First-principles data

crystal, space group, functional, computed band gap with spin-orbit coupling [eV]
La2Ir4ZnSn3, P-4m2, r²SCAN, 0.00
Ni2RhSb6, P-31m, r²SCAN, 0.00
V2MoTe6, C2/m, r2SCAN+rVV10, 0.00
Ta6FeAl, Pm-3, r²SCAN, 0.00
TaV5Mo4, P4/mmm, r²SCAN, 0.00
Rb3Hg4F12, Im-3, r²SCAN, 0.00
NiRhPt6, P4/mmm, r²SCAN, 0.00
Tl4Cu3Br10, I4/mmm, r2SCAN+rVV10, 0.00
La2AgSb4, P-4m2, r2SCAN+rVV10, 0.00
Ca4PuSe5, I4/mmm, r2SCAN+rVV10, 0.00
NbV3Te8, Cm, r2SCAN+rVV10, 0.00
Cr5NiIr6, Immm, r²SCAN, 0.00
Y2SbP, R-3m, r2SCAN+rVV10, 0.00
Na4In3AsS8, R-3m, HSE06, 2.17
Ca2BiSb, R3m, HSE06, 0.00
Ti3Co2Pt, P4/mmm, r²SCAN, 0.00
CsTlPdF6, Imma, HSE06, 0.00
CuAu5In2, Pbam, r²SCAN, 0.00
Au8In2Ga, Immm, r²SCAN, 0.00
CaYbC2Br, P-1, HSE06, 0.00
Ti3Mn2Au, P4/mmm, r²SCAN, 0.00
Ag2AlGeTe4, Pmn21, HSE06, 0.00
Y4SiTeS2, P2/m, HSE06, 0.00
CmFeAsO, P4/nmm, r²SCAN, 0.33